Calculated properties

Crystal  Symmetry  Case  Functional  Remark  Formation energy [eV atom⁻¹]
PbMgSeTe  P2/m, #10  -  SOGGA  -  -0.65
ordered Mg0.25Hg0.75Te  R3m, #160  -  DFT-r2SCAN  -  -0.40
Ca2Ni3  P-3m1, #164  -  DFT-r2SCAN  -  -0.10
ordered PtS0.5Se1.5  -  nanosheet  PET-OMAD-S (machine-learned potential)  -  -0.38
Ti3ReSe8  P-3m1, #164  -  r²SCAN+rVV10  -  -0.99
LiYbSi  P-6m2, #187  -  MACE-MPA-0 (machine-learned potential)  -  -0.34
Zr3TaCr8  R3m  -  DFT-HSE06  -  0.71
Bi2AlSbTe6  Pm, #6  -  r²SCAN+rVV10  -  -0.26
Nb5Pb  Cmmm  -  PET-OMat-S (machine-learned potential)  -  0.08
SnP2  Pa-3, #205  -  DFT-r2SCAN  -  -0.04
Mg4IrPdIn2  P-6m2, #187  -  DFT-HSE06  -  -0.46
Bi2Si3S9  P63/m, #176  -  SCAN  doubtful: it includes the strain energy of another functional's geometry  -0.49
W3Si5C8  P3m1  -  SevenNet-l3i5 (machine-learned potential)  -  0.12
RuAl2Mo2C5  R3m, #160  -  DFT-r2SCAN  -  0.30
LuAgSi  P-62m, #189  -  DFT-r2SCAN  -  -0.60
V2Cu3Ni3  Pmmm, #47  -  DFT-r2SCAN  -  0.05